DFT results

We ran r2SCAN on the (10-12) surface of La6PdGa2 (space group P-62m) and found that its surface energy is 0.96 J/m2.
When a (0001)-oriented surface of TaWSe4 (space group P-3m1, trigonal) is calculated with r2SCAN+D4, the surface energy is 0.16 J/m2.